DFT results

compound  symmetry  system  theory  remark  result  experiment
rhombohedral SrMgCu2  No. 160  -  DFT-PBEsol  -  c13 27.73 GPa; c33 36.55 GPa; c44 17.75 GPa; direction-averaged Drude plasma frequency 5.067 eV; basal-plane Drude plasma energy ħω_p 5.606 eV; (ρλ)_avg over directions 14.29 10⁻¹⁶ Ω m²  -
rhombohedral In7P2AsSb4  No. 160  -  DFT-PBEsol  -  E_f -0.08 eV atom⁻¹  -
tetragonal W2AlSb3  No. 115  -  TASK  -  density of states within about 0.2 eV of the Fermi energy 0.712 states/eV per atom  -
orthorhombic YPd  No. 63  -  vdW-DF  -  min. optical phonon freq. at Γ (imag. as negative) 85.72 cm^-1  -
cubic ZnTe  No. 216  -  DFT-HSE06  -  calculated E_gap 2.25 eV  band gap 2.26 eV (bulk)
PtRh2Zn  Cmmm  -  PET-MAD-S 1.6 (machine-learned potential)  -  E_f -0.28 eV atom⁻¹  -
orthorhombic KAuS  No. 63  -  WC  -  calculated direct band gap 2.140 eV  -
rhombohedral HfPt2Se6  No. 148  -  rVV10  -  c13 22.67 GPa; c33 33.20 GPa; c44 12.45 GPa; VRH Poisson's ratio 0.292  -
rhombohedral Ga3AlPAs3  No. 160  at 4 GPa  MACE-MPA-0 (machine-learned potential)  without LO-TO splitting  maximum zone-center phonon frequency (no LO-TO splitting) 364 cm^-1  -
TiRh3  Pm-3m  -1.5% uniaxial strain along [111]  BEEF-vdW  -  density of states within about 0.2 eV of the Fermi energy 0.956 states/eV per atom; average v_F 3.949 10⁵ m/s; total energy per atom referenced to zero strain 4.365 meV atom⁻¹; σ_uniaxial (tensile > 0) -6.141 GPa  -
CrTiSiC3  P3m1  on the lattice of WTiSiC3  DFT-HSE06  -  highest spin magnetic moment among all atomic sites 2.200 μB  -
rhombohedral KIF6  No. 148  -  DFT-r2SCAN  -  min. optical phonon freq. at Γ (imag. as negative) -97.80 cm^-1; mean electronic dielectric constant ε_∞ 2.387; n_avg (long-wavelength limit, mean over directions) 1.545; refractive index difference n_e − n_o 0.032  -
tetragonal Ti4TaCu3  No. 123  -  DFT-PBEsol  -  c44 60.17 GPa; VRH Poisson's ratio 0.393; isotropic aggregate V_P 4.846 km s⁻¹; polycrystalline transverse sound velocity 2.037 km s⁻¹; elastic-constant Debye temperature T_D 280.4 K  -
tetragonal Au3AsTe4  No. 121  +0.75% biaxial strain parallel to (001)  DFT-r2SCAN  -  unit cell dimension a 6.327 Å; c 12.29 Å; mass density 7.937 g cm⁻³; average nearest-neighbor distance ⟨d_NN⟩ 2.709 Å; shortest As–X distance (X in the first shell) 2.727 Å; maximum first-shell bond length around arsenic 2.727 Å  -
monoclinic Ge6SiC  No. 6  -  DFT-HSE06  -  density of states within about 0.4 eV of the Fermi energy 0.084 states/eV per atom  -
Cd4Hg2STe5  P3m1  -  DFT-PBEsol  -  volume per atom 32.7 Å3/atom  -
Sn5Ge2Si3  Imm2  -2.4% biaxial strain in the (100) plane, other dimensions held  DFT (LDA)  -  density of states within about 0.2 eV of the Fermi energy 0.123 states/eV per atom; total energy per atom referenced to zero strain 13.77 meV atom⁻¹; average in-plane stress (tensile positive) -3.543 GPa  -
Ni2GaZn  P63/mmc  -  HISS  -  calculated E_gap 0.00 eV  -
Sc2AuZnSi2  P-6m2  -  DFT-PBEsol  -  volume per atom 16.8 Å3/atom  -
rhombohedral GaGeSb  No. 166  -  DFT-PBEsol  -  calculated E_gap 0.00 eV  -
rhombohedral Ge2SeTe  No. 160  +3% biaxial strain parallel to (0001)  DFT (LDA)  -  calculated direct band gap 0.886 eV  -
orthorhombic Cu6Ag2Ge  No. 44  -  DFT-HSE06  -  volume per atom 13.8 Å3/atom  -
monoclinic In4Si3GeO14  No. 6  -  DD-r2SCANH  -  calculated direct band gap 5.582 eV  -
Ca2Os2Ge2C  C2/m  +3.6% shear strain between [010] and [001]  DFT-r2SCAN  -  density of states within about 0.2 eV of the Fermi energy 0.323 states/eV per atom; total energy per atom referenced to zero strain 4.018 meV atom⁻¹; τ 1.968 GPa  -